Simulation summary

At the collision-limit rate theory on ωB97M-V//ωB97X-D3(BJ) level, the gas-phase conversion of TiH2I2 to TiH3I via protonolysis by H2 with release of HI (remark: this method missed its lab check on rates; no saddle was found, and the real rate may be far lower) shows a log10 P_rxn per collision (upper limit, 100 °C, high-P limit) of -23.8, a log10 P_rxn per collision (upper limit, 200 °C, high-P limit) of -18.6, a log10 P_rxn per collision (upper limit, 300 °C, high-P limit) of -15.3 and a log10 P_rxn per collision (upper limit, 400 °C, high-P limit) of -13.0.
At the collision-limit rate theory on ωB97M-V//ωB97X-D3(BJ) level, the vapor-phase ligand metathesis of TaH3F2 with BH3 giving TaH4F and BH2F (remark: not checked against measurements; no saddle was found, and the real rate may be far lower; the pair may be trapped as a complex) shows a log10 P_rxn per collision (upper limit, 100 °C, high-P limit) of -10.0, a log10 P_rxn per collision (upper limit, 200 °C, high-P limit) of -7.6, a log10 P_rxn per collision (upper limit, 300 °C, high-P limit) of -6.0 and a log10 P_rxn per collision (upper limit, 400 °C, high-P limit) of -5.0.
At the collision-limit rate theory on ωB97M-V//ωB97X-D3(BJ) level, the vapor-phase ligand metathesis of Hf(CH3)3Cl with Al(CH3)3 giving Hf(CH3)4 and Al(CH3)2Cl (remark: not checked against measurements; no saddle was found, and the real rate may be far lower) shows a log10 P_rxn per collision (upper limit, 100 °C, high-P limit) of -6.1, a log10 P_rxn per collision (upper limit, 200 °C, high-P limit) of -4.8, a log10 P_rxn per collision (upper limit, 300 °C, high-P limit) of -4.0 and a log10 P_rxn per collision (upper limit, 400 °C, high-P limit) of -3.3.